Simulation summary

HfWN in P31m, B substituting for N (site 2 of 2), 1 in 9 by WC -> average DOS within approximately ±0.4 eV of the Fermi level 0.316 states/eV per atom
calcite LuBO3, Zn incorporated on the B sublattice, x_Zn = 16.7% by GGA-PBEsol (remark: doubtful) -> M_tot per cell 1 μ_B
HfNb3Al2C2 in P3m1, Sc_Nb (site 2 of 3), 1 in 12 by LAK (remark: doubtful: it includes the strain energy of another functional's geometry) -> substitution energy E_sub -0.24 eV
Ga3AsSb2 in P3m1, Ge_Sb (site 2 of 2), 12.5% Ge by GGA-PBE -> average DOS within approximately ±0.4 eV of the Fermi level 0.139 states/eV per atom
(110) ordered Hf0.5Zr0.5N surface in P4/mmm, 4.6 Å film by GGA-PBE -> average DOS within approximately ±0.2 eV of the Fermi level 0.512 states/eV per atom
InGaO3 in R-3, (0001) surface, 19.1 Å film by GGA-PBE -> γ_surf 1.01 J/m^2
RbKCl2 in P4/mmm, Ba substituting for K, 1 in 8 by PBE+D3(BJ) -> calculated largest spacing between adjacent energy levels near the Fermi level 5.211 eV, calculated E_LUMO − E_HOMO 0.000 eV
ordered Al0.75In0.25N in Cm by HSE -> calculated band gap E_g 3.52 eV
CrSn2, (0001) slab, about 7 Å thick, with W for the outermost Cr by GGA-PBE (remark: doubtful) -> average DOS within approximately ±0.2 eV of the Fermi level 0.776 states/eV per atom
(010) Cd2Hg3ZnTe6 surface in Cm, 20.2 Å film by LDA -> IP 5.10 eV
Cu3Rh in Pm-3m by GGA-PBEsol -> average DOS within approximately ±0.4 eV of the Fermi level 0.755 states/eV per atom, modulus of rigidity (Hill average) 49.84 GPa, isotropic Young's modulus in the Voigt–Reuss–Hill (VRH) scheme 137.6 GPa, maximum zone-centre phonon frequency ω_max of the modelled cell 260.4 cm-1, ħω_p (directional average) 4.939 eV, ρ × λ (directional average) 8.405 10⁻¹⁶ Ω m²
α-boron, neutral B_i, 48-atom cell by r²SCAN -> largest host-atom relaxation distance 2.169 angstrom